Computed values

- interstitial oxygen close to the interface of amorphous Al2O3 with the (001) face of In2O3 in the bixbyite structure, 0.0 Å into the amorphous Al2O3 from interface 2, bonded to 2 Al + 1 O at charge +2, bonded to 4 In at charge -2: HSE06 (remark: one site in one model; a metastable level; the defect moves or rebonds away from this site; its depth differs with its charge; this method missed its lab check; includes rebonding) vertical level above valence band of bixbyite In2O3 (charge -1 to -2) 3.63 eV, Franck-Condon relaxation energy in charge state -2 after the vertical transition from -1 1.51 eV, ΔQ (-1/-2) 21.4 amu^½ Å